Calculations on a random distribution of Nb on the Cu sublattice of Cu [No. 225] (5.8 defects per 100 lattice sites) with PBEsol yield a closest Nb···Nb contact of 2.54 Å, a shortest Nb–Cu distance of 2.54 Å and a closest Cu···Cu contact of 2.44 Å.